Formula; System; Functional; Remark; Result
gaseous NbOCl3; name: trichlorooxoniobium; binary-encounter-Bethe (BEB) theory on Hartree-Fock orbitals with an ωB97M-V threshold; not checked against measurements; total cross section for ionization by electron impact at 15 eV 0.854 Å²
gaseous ReO3Cl; name: chlorotrioxorhenium; binary-encounter-Bethe (BEB) theory on G0W0 levels//ωB97X-D3(BJ); not checked against measurements; "total cross section for ionization by electron impact at 15 eV 0.674 Å²; total cross section for ionization by electron impact at 20 eV 3.03 Å²; total cross section for ionization by electron impact at 30 eV 6.68 Å²; total cross section for ionization by electron impact at 50 eV 10.2 Å²; total cross section for ionization by electron impact at 70 eV 11.3 Å²; total cross section for ionization by electron impact at 100 eV 11.5 Å²"